First-principles data

At the HSE06 level, Si-site P complexed with H in the vicinity of the Si(001)–Si₃N₄ interface (1.2 Å on the silicon side of interface no. 1) (remark: one site in one model; not checked against measurements) shows a binding energy of H relative to a free H atom (positive if bound), charge state +1 before and after binding of 1.59 eV, a binding energy of H relative to a free H atom (positive if bound), charge state 0 before and after binding of 3.11 eV, a dissociation energy to release a free H atom with the Fermi level at the VBM of Si (positive if bound) of 2.10 eV, an Eb vs. free H atom (EF at Si midgap, positive if bound) of 2.17 eV and an Eb vs. free H atom (EF = EC of Si, positive if bound) of 2.73 eV.

At the r²SCAN level, S on Si's site with added H near the HfO₂/SiO₂/Si₀.₇₅Ge₀.₂₅(001) interface, with Si₀.₇₅Ge₀.₂₅ strained to Si (interface 1 (upper (001) face of Si₀.₇₅Ge₀.₂₅ under SiO₂), 2.5 Å into Si₀.₇₅Ge₀.₂₅) (remark: one site in one model; not checked against measurements) shows a binding energy of H relative to a free H atom (positive if bound), charge state 0 before and after binding of 2.84 eV and an E_bind(H) (isolated-atom reference, exothermic positive, EF = E_CBM of Si₀.₇₅Ge₀.₂₅) of 2.84 eV.

At the HSE06 level, a Si vacancy with added H near the interface of SiO2 on Si0.75Ge0.25(001) strained to Si (Si₀.₇₅Ge₀.₂₅ side of interface 1, d = 0.9 Å) (remark: one site in one model; the defect moves or rebonds away from this site; includes a wider rearrangement of the stack; the passivant doesn't stay bonded at the defect; not checked against measurements) shows a binding energy of H relative to a free H atom (positive if bound), charge state 0 before and after binding of 2.97 eV, a binding energy of H relative to a free H atom (positive if bound), charge state -1 before and after binding of 2.98 eV, a binding energy with respect to free atomic hydrogen (positive if favorable) for a Fermi level at the Si₀.₇₅Ge₀.₂₅ valence band edge of 2.97 eV, a binding energy relative to an isolated H atom with the Fermi level at midgap of Si₀.₇₅Ge₀.₂₅ (positive = bound) of 2.97 eV and an E_bind(H) (isolated-atom reference, exothermic positive, EF = E_CBM of Si₀.₇₅Ge₀.₂₅) of 2.98 eV.

At the r²SCAN level, C_Si + H near the SiO₂/4H-SiC interface on the (11-20) face (interface 1, depth 6.8 Å on the 4H-SiC side) (remark: one site in one model; not checked against measurements) shows a binding energy of H relative to a free H atom (positive if bound), charge state 0 before and after binding of 1.78 eV, a binding energy relative to an isolated H atom (positive if bound) with the Fermi level at the 4H-SiC valence band maximum of 2.86 eV, an energy cost of removing the bound H as a free atom with EF at mid-gap of 4H-SiC of 1.78 eV and an E_bind(H) (isolated-atom reference, exothermic positive, EF = E_CBM of 4H-SiC) of 2.12 eV.

At the HISS level, Si-site P complexed with H in the vicinity of the Si(001)–Si₄O₅N₂ interface (7.7 Å on the silicon side of interface no. 1) (remark: one site in one model; not checked against measurements) shows an Eb vs. free H atom (EF at Si midgap, positive if bound) of 1.03 eV and an Eb vs. free H atom (EF = EC of Si, positive if bound) of 1.73 eV.

According to r²SCAN, N_O-H complex near the a-Al₂O₃/a-InGaZn₄O₇ interface (depth in a-InGaZn₄O₇ = 2.2 Å, relative to interface 1) (remark: one site in one model; not checked against measurements) has a binding energy of H relative to a free H atom (positive if bound), charge state 0 before and after binding of 4.06 eV, an energy required to remove the H atom to a free atom, with the Fermi level at midgap of amorphous InGaZn₄O₇ of 4.06 eV and an E_bind of H (isolated-atom reference, positive = stable against loss of the atom), EF at the amorphous InGaZn₄O₇ CBM of 3.76 eV.

At the HSE06 level, Fe on In's site with added H near the interface of amorphous HfO2 on amorphous In2O3 (3.0 Å into the amorphous In2O3 from interface 1) (remark: one site in one model; includes a wider rearrangement of the stack; not checked against measurements) shows a binding energy of H relative to a free H atom (positive if bound), charge state +4 before and after binding of 6.08 eV, a binding energy of H relative to a free H atom (positive if bound), charge state +3 before and after binding of 4.49 eV, a binding energy of H relative to a free H atom (positive if bound), charge state +2 before and after binding of 4.20 eV, an energy released on binding a free H atom, with the Fermi level at the valence-band maximum of amorphous In₂O₃ of 5.68 eV and an energy required to remove the H atom to a free atom, with the Fermi level at midgap of amorphous In₂O₃ of 4.66 eV.

At the r²SCAN level, N substituting for Si, plus added H, near the SiO₂/Si(001) interface in structural model 2 (depth in a-SiO₂ = 0.8 Å, relative to interface 1) (remark: one site in one model; includes a wider rearrangement of the stack; not checked against measurements) shows a binding energy of H relative to a free H atom (positive if bound), charge state -1 before and after binding of 1.32 eV.

According to HSE06, the H-decorated V_O near the interface between the (100) face of orthorhombic HfO₂ and amorphous SiO₂ (offset 0.3 Å from interface no. 1 toward the interior of the orthorhombic HfO₂) (remark: one site in one model; includes a wider rearrangement of the stack; not checked against measurements) has a binding energy of H relative to a free H atom (positive if bound), charge state +1 before and after binding of 3.68 eV, a binding energy of H relative to a free H atom (positive if bound), charge state -1 before and after binding of 3.16 eV and a binding energy (positive if bound) relative to a free H atom (Fermi level at the CBM of orthorhombic HfO2) of 2.26 eV.

According to r²SCAN, N_O-H complex near the a-SiO₂/a-InGaZnO₄ interface (depth in a-InGaZnO₄ = 6.5 Å, relative to interface 1) (remark: one site in one model; the passivant doesn't stay bonded at the defect; includes a wider rearrangement of the stack; an unsure charge correction; not checked against measurements) has a binding energy of H relative to a free H atom (positive if bound), charge state +2 before and after binding of 3.19 eV.

According to r²SCAN, N_O-H complex near the a-HfO₂/a-In₃GaZn₂O₈ interface (depth in a-In₃GaZn₂O₈ = 0.5 Å, relative to interface 1) (remark: one site in one model; includes a wider rearrangement of the stack; the passivant doesn't stay bonded at the defect; not checked against measurements) has a binding energy of H relative to a free H atom (positive if bound), charge state +5 before and after binding of 2.85 eV, a binding energy of H relative to a free H atom (positive if bound), charge state +3 before and after binding of 3.04 eV, a binding energy of H relative to a free H atom (positive if bound), charge state +2 before and after binding of 3.53 eV and an energy released on binding a free H atom, with the Fermi level at the valence-band maximum of amorphous In₃GaZn₂O₈ of 3.72 eV.